Computed values

crystal	case	theory	remark	mean H-Mo ICOHP (added H bonded to 2 Mo) [eV]	mean H-Mo bond order ICOBI (added H bonded to 2 Mo)
clean Mo(100) surface after uptake of 15.2 H atoms/nm²	0.79 nm² slab cell	r2SCAN+rVV10	from a provisional projection; r2SCAN+rVV10's magnetism here may be an artefact	-2.24	0.36